Calculated properties

bilayer of GaSe-type GaInTe2 (Te-Ga-In-Te from the bottom) in AbbA CbbC stacking, stacking sequence read from the bottom up, capital letters denote anions
functional: LDA
remark: not checked against measurements
ΔE relative to AbbA BaaB stacking: -6.18 meV per unit cell
vertical distance between the nearest atomic planes of adjacent layers: 3.087 Å
potential step (top vacuum minus bottom vacuum): -235.6 mV
rigid-layer shear mode frequency: 15.7 1/cm
rigid-layer LBM frequency: 21.0 1/cm

diamond cubic silicon (Fd$\bar{3}$m, no. 227), Pt$_\text{Si}$–Na$_\text{i}$, charge 0, spin 1/2, about C1 symmetry, nucleus: Na with 9 Si at 2.51 to 2.83 Å and 1 Pt at 2.67 Å, part of the defect, 2.67 Å from the atom with the most spin
functional: PBEsol on HSE06 geometries
remark: the ground state is unsure; the isotropic part lacks core polarization
a$_{iso}$(²³Na): 0.01 MHz
²³Na dipolar hyperfine coupling T (A∥ = a$_{iso}$ + 2T): 0.34 MHz

Rh(CH$_{2}$CHCH$_{2}$)(CO)$_{2}$* → Rh(CO)$_{2}$* + CH$_{2}$CHCH$_{2}$* on Al/Rh-terminated RhAl(110) with 15.8 Rh/nm² preadsorbed, cell cross-section 1.01 nm^2
functional: harmonic transition-state theory on rev-vdW-DF2
remark: this method missed its lab check on clean surfaces' barriers; it may split as it lands; the saddle is mainly another motion than the bond's breaking; may be too fast, as any rise to the separated fragments isn't counted
log10 of the rate constant of the forward reaction in s⁻¹ at 200 °C: -0.7
log10 of the rate constant of the forward reaction in s⁻¹ at 300 °C: 1.6
log10 of the rate constant of the forward reaction in s⁻¹ at 400 °C: 3.3

amorphous indium zinc oxide with an atomic In:Zn ratio of 2:1, In atom (neighbours O at 2.08, 2.12, 2.13, 2.19 and 2.28 Å; nearest metal In at 3.29 Å; 4.27 Å from the defect) at an O vacancy with one H 2.6 Å away (charge 0; as H on metal; the missing O was bonded to 3 In and 1 Zn; the metals nearest to the vacant site are In at 1.8 Å, Zn at 1.9 Å, In at 2.2 Å, In at 2.7 Å and In at 3.4 Å)
functional: r2SCAN
remark: not checked against measurements; a learned potential made the glass; the structure isn't a minimum in HSE06; it may ionize in a larger cell; this method's Ga and In couplings were 30 to 70% too small in two measured radicals; the isotropic part lacks core polarization; this form is never the stable one in HSE06
isotropic hyperfine constant A$_{iso}$ of ¹¹⁵In: 108 MHz
¹¹⁵In HFCC (smallest-magnitude principal component): 106 MHz
principal ¹¹⁵In hyperfine coupling constant of intermediate magnitude: 107 MHz
¹¹⁵In hyperfine coupling tensor principal component (largest in magnitude): 111 MHz

HNMe2 adsorbed on bare Cu(110), coverage 0.93 per nm², intact
functional: vdW-DF2
remark: the same calculation in r2SCAN+rVV10 missed its lab check
adsorption energy, negative when adsorption is favourable: -0.89 eV

bare Ir(111) surface, C atom (in C4H10AlO; bonded to 3 H and Al) of the adsorbed product of the step AlMe2(OiPr) → AlMe(OiPr)* + Me*, surface concentration Γ = 0.98 nm⁻²
functional: RPBE ΔSCF on r²SCAN+rVV10 geometries
remark: its lab check passed, but had no case like this; the product may have lower forms
C 1s BE (vs. E$_{F}$, one-point calibration to experiment): 283.16 eV

6-layer MoS$_{2}$ with AbA BcB CaC AbA BcB AbA stacking, stacking sequence read from the bottom up, capital letters denote anions
functional: rev-vdW-DF2
remark: not checked against measurements
change in average atomic-site electrostatic potential from layer 1 to layer 2 (numbered from the bottom up): -53.1 mV
change in average atomic-site electrostatic potential from layer 2 to layer 3 (numbered from the bottom up): -63.2 mV
change in average atomic-site electrostatic potential from layer 3 to layer 4 (numbered from the bottom up): -63.4 mV
change in average atomic-site electrostatic potential from layer 4 to layer 5 (numbered from the bottom up): -61.7 mV
change in average atomic-site electrostatic potential from layer 5 to layer 6 (numbered from the bottom up): 51.3 mV

C at the Σ5 symmetric tilt grain boundary on the (310) plane with [001] tilt axis in fcc Au, solute concentration at the boundary of 1 atom/0.54 nm²
functional: PBEsol
remark: only its sign in r2SCAN was checked against measurements; may depend strongly on the coverage
Rice-Wang embrittlement energy per solute atom, signed negative for embrittlers and positive for cohesion enhancers, solute at its lowest-energy site on either fracture surface: -0.51 eV

a-InGaZnO (In:Ga:Zn = 3:2:1), In atom (bonded to 5 O; to 6 O without the defect; 2.88 Å from the defect) at an O vacancy holding one H (charge -1; as H on metal; the missing O was bonded to 2 In and 2 Ga; nearest metals Ga at 1.7 Å, Ga at 1.9 Å, In at 2.9 Å, In at 3.4 Å and In at 3.4 Å)
functional: r2SCAN
remark: such values missed their lab check, which had only other elements; a learned potential made the glass; it may ionize in a larger cell; metals trap two of the electrons, and in HSE06 such forms are almost never as stable as charge +1; includes a lasting rearrangement of the glass
¹¹⁵In C_Q: -228 MHz
η (EFG): 0.58

V_O in a-In-Ga-Sn-O (In:Ga:Sn = 4:1:1), mean over sites, E$_{F}$ = E$_{CBM}$, vs. ½O$_{2}$
functional: HISS
remark: a learned potential made the glass; not checked against measurements
E$_{f}$ (q = +2): 3.31 eV

Mo3Si (Pm-3n), Cr3Si-type structure, in tension along [100], other stresses relaxed
functional: r2SCAN
stored elastic energy at 15% elongation: 287.4 meV per atom
stored elastic energy at 17.5% elongation: 364.9 meV per atom

short-circuited V(001)/PbZr$_{0.5}$Ti$_{0.5}$O$_{3}$(001)/V(001) capacitor with a tetragonal P4mm film, 16 cation planes thick, ending in (Zr,Ti)O2 below and PbO above, ordered alloy, bcc V strained to fit the film, single domain, polarized away from the top interface
functional: LDA on r²SCAN+rVV10 geometries
remark: not checked against measurements; the electrode is strained by up to 5.3%; an interface reacted; carriers spilled into the film in r2SCAN+rVV10, so barriers and fields reflect a pinned band edge, not the interface
E$_{⊥}$ in the film (normal to the film plane, negative if opposing P): -4.1 MV/cm

a-HfO$_{2}$/a-SiO$_{2}$ stack, added O atom (bonded to 1 Si at 1.62 Å and 2 Hf at 2.14 to 2.30 Å; 0.3 Å into the amorphous SiO2 from the interface) at interstitial O (charge -2; 0.3 Å into the amorphous SiO2 from the interface) in a stack
functional: PBEsol ΔSCF on HSE06 geometries
remark: atoms' shifts narrowly missed their lab check; one small model of the interface; includes a wider rearrangement of the stack; atoms move off their sites; includes this model's interface dipole
oxygen 1s binding energy minus its average over the interior of the amorphous HfO$_{2}$ lacking the defect: 0.51 eV
initial-state contribution to the O 1s core-level shift relative to the mean line position inside defect-free amorphous HfO$_{2}$: -0.21 eV
final-state shift ΔE$_{FS}$(O 1s) vs. the mean line inside a-HfO$_{2}$ without the defect: 0.72 eV

amorphous gallium zinc oxide with an atomic Ga:Zn ratio of 2:1, Ga atom (bonded to 4 O at 1.80 to 1.87 Å), defect-free, melt-quenched sample 4
functional: r2SCAN
remark: such values missed their lab check; a learned potential made the glass
⁷¹Ga quadrupolar coupling constant C_Q: 13.4 MHz
η (EFG): 0.74

H-terminated Ge(100)-(2×1), one H per dimer atom, after substituting F for 3.1 H per nm², reaction H(surface) + HF(g) → F(surface) + H2(g), 1.28 nm^2 surface supercell
functional: HSE06//r²SCAN+rVV10
remark: r2SCAN+rVV10 missed its lab check on metals
average reaction energy from zero to this coverage: -0.17 eV
average ΔE of reaction over the coverage range from 1.6 per nm² to the present coverage: -0.15 eV

monoclinic P21/c ZrO$_{2}$ co-doped with Al (3.12%) and V (3.12%) on the cation sublattice, 0 GPa, Zr$_{30}$AlVO$_{64}$ quasirandom supercell, single configuration
functional: LDA
remark: not checked against measurements
average high-frequency dielectric constant ε$_{∞}$: 5.40

Mo_W at the (114)[1$\bar{1}$0] symmetric tilt grain boundary in C11b WSi$_{2}$, solute swapped for a W atom 1.1 Å from the plane of the boundary, one per 0.82 nm² of boundary area
functional: r2SCAN
remark: not checked against measurements
energy change on moving the solute from a substitutional site in bulk WSi$_{2}$ to the segregation site: -0.05 eV

GeS$_{2}$ (amorphous), reaction S-S + HBr → S-Br + H-S of one molecule with one S-S bond, typical homopolar bond of 2.06 Å, target S with 1 S and 1 Ge neighbours, departing S with 1 S and 1 Ge neighbours, making 102° with the bond
functional: r²SCAN+rVV10
remark: barely checked against measurements; a learned potential made the glass; probably about 0.2 eV too low, to judge by coupled cluster on molecules; the highest of 2 saddles; a higher saddle may lie on the way
E$_{TS}$ (vs. free gas + empty glass): 1.11 eV
ΔE‡ relative to the molecule's lowest minimum beside the bond: 1.61 eV

interstitial H near the interface of GeO2 on Ge(110), 5.6 Å into the amorphous GeO2 from interface 2, bonded to 1 O at charge +1, bonded to 1 O at charge -1, Fermi level at the VBM of Ge, against H2 molecules
functional: HSE06
remark: one site in one model; not checked against measurements
E$_{f}$ (q = +1): 0.01 eV

m-zirconium dioxide, Ge hopping between interstitial positions, path: the lowest for long-range travel within one plane, charge 0
functional: PBEsol
remark: a rival form or path lies close; not checked against measurements
ΔV$_{m}$ (> 0 if the migration barrier rises under compression): 11.8 Å^3
biaxial strain sensitivity of the activation energy for migration, (001) plane, tension positive: 157 meV/%
strain coefficient of the migration energy under uniaxial tension along [100]: -4 meV/%

reaction Hf(NH2)CpCl2* → Hf(NH2)CpCl* + Cl* on Hf/N-terminated HfN(100)
functional: harmonic transition-state theory on r²SCAN+rVV10//rev-vdW-DF2
remark: the same calculation in rev-vdW-DF2 missed its lab check on barriers
log10 of the rate constant of the forward reaction in s⁻¹ at 200 °C: 9.4
log10 of the rate constant of the forward reaction in s⁻¹ at 300 °C: 10.0
log10 of the rate constant of the forward reaction in s⁻¹ at 400 °C: 10.4

H-occupied O vacancy in amorphous In-Al oxide with In:Al = 2:1, avg. over sites
functional: HISS + transition-state theory with r²SCAN prefactors
remark: a learned potential made the glass; not checked against measurements; in r2SCAN it would probably ionise first at some sites
log10 of the hop rate (s⁻¹) for the lowest-barrier H jump between metal atoms, charge state +1, 100 °C: -3.8
log10 of the hop rate (s⁻¹) for the lowest-barrier H jump between metal atoms, charge state +1, 250 °C: 1.1
log10 of the hop rate (s⁻¹) for the lowest-barrier H jump between metal atoms, charge state +1, 400 °C: 3.8

formation of Ta(SiCl$_{3}$)(CH$_{3}$)$_{3}$Cl from Ta(CH$_{3}$)$_{3}$Cl$_{2}$ and SiCl$_{2}$ via gas-phase insertion
functional: ωB97X-D3(BJ)
298 K reaction entropy at 1 bar: -180.8 J/(mol K)
zero-point energy difference (products minus reactants): 4.3 kJ mol⁻¹

the gas-phase ligand exchange RhF6 + SiH2I2 → RhF5I + SiH2FI
functional: ωB97M-V//ωB97X-D3(BJ)
remark: not checked against measurements; DFT didn't confirm the whole path
enthalpy of TS 2 of 2 at 298 K relative to the separated reactants, quartet surface: -218.6 kJ mol⁻¹

orthorhombic antipolar Hf$_{0.5}$Zr$_{0.5}$O$_{2}$ (space group No. 61, Pbca) containing beryllium on 3.12% of its cation sites and charge-balancing oxygen vacancies on 1.56% of its O sites, in-plane cell vectors of the polar phase's (111) plane scaled by -2% biaxial strain, own orientation of lowest energy, one special quasi-random Zr$_{16}$Hf$_{15}$BeO$_{63}$ cell
functional: PBEsol
remark: not checked against measurements
calculated band gap (counting any defect levels): 3.83 eV

a-InGaZnO (In:Ga:Zn = 4:1:1), O atom (bonded to 2 In and 1 Ga; 3.13 Å from the defect) at interstitial H (charge -1; as a hydroxyl; nearest metals In at 2.5 Å, In at 2.7 Å, In at 2.8 Å, In at 3.2 Å and In at 3.3 Å)
functional: r2SCAN
remark: such values missed their lab check; a learned potential made the glass; metals trap two of the electrons, and in HSE06 such forms are almost never as stable as charge +1; includes a lasting rearrangement of the glass
¹⁷O QCC (C_Q): 5.44 MHz
η (EFG): 0.49

reaction AlH(CH$_{3}$)$_{2}$* → AlH(CH$_{3}$)* + CH$_{3}$* on Al/Ir-terminated IrAl(110) precovered with 7.8 CH$_{3}$ per nm², cell cross-section 1.02 nm^2
functional: rev-vdW-DF2
remark: this method missed its lab check on clean surfaces' barriers; the surface itself rearranges; the layer rearranges into a higher form than its reference, and a lower one may exist; the saddle has no imaginary mode on a rigid slab
reverse activation barrier from the separately adsorbed products: 1.34 eV

rock salt ZnO with Ce on 2.08% of the cation sites and compensating vacancies on 2.08% of the cation sites, stress-free, one quasi-random Zn46CeO48 cell
functional: LDA
remark: the same calculation in r2SCAN+rVV10 missed its lab check
relative energy (wurtzite phase = 0): 185.6 meV per formula unit

the reaction Si3H8* → SiH3SiHSiH3* + H* on Ru/Si-terminated CsCl-type RuSi(110) precovered with 12.3 O per nm², 0.97 nm² cell
functional: optB88-vdW//rev-vdW-DF2
remark: the same calculation in rev-vdW-DF2 missed its lab check on clean surfaces' barriers; the surface itself rearranges; an adsorbed state may be short-lived; the layer rearranges into a lower form than its reference; the layer has a lower arrangement that the search missed; the barrier may be too high, as the path starts above the reactants' lowest state; counts from the reactant's rearranged layer; the top may be too high, as its layer is in a higher form than the reactant's; the search may have missed a lower arrangement of the layer; may include a further rebuilding of the surface; a lower path, on which other bonds change too, may exist
reverse activation barrier from the separately adsorbed products: 1.00 eV

acid dissociation [Cd(C$_{6}$H$_{4}$O$_{2}$)(H$_{2}$O)$_{3}$] ⇌ [Cd(C$_{6}$H$_{4}$O$_{2}$)(OH)(H$_{2}$O)$_{2}$]⁻ + H⁺ in water, ligand, in any protonation state: catecholate
functional: PBE0-D3(BJ)/SMD//B3LYP-D4 with 12 explicit outer waters
remark: the same calculation in ωB97M-V/SMD missed its lab check; the method's mean absolute error on like measurements is 2.2 log units
pKa (25 °C): 9.4

amorphous indium gallium oxide with an atomic In:Ga ratio of 1:5, Ga atom (bonded to 5 O; 3.70 Å from the defect) at an O vacancy (charge 0; the missing O was bonded to 3 Ga; nearest metals Ga at 1.5 Å, Ga at 1.8 Å, Ga at 2.4 Å, Ga at 2.9 Å and In at 3.6 Å)
functional: LAK on r²SCAN geometries
remark: such values missed their lab check; a learned potential made the glass
⁷¹Ga quadrupolar coupling constant C_Q: 18.5 MHz

the aqueous oxidation of the Si-Si bond of SiH(SiH3)2-SiH3 (a cluster model of silicon) by HO2⁻, no further explicit waters, etchant at 1 mol/L, an alternative to the lowest path found, multistep oxidation
functional: PBE0-D3(BJ)/SMD//B3LYP-D4
remark: this method missed its lab check; rough, as a constrained structure stands in for a saddle; with so few waters the barrier may be far off
Δ‡G at 25 °C (greatest increase from the reactants or any preceding local minimum): 32.9 kJ mol⁻¹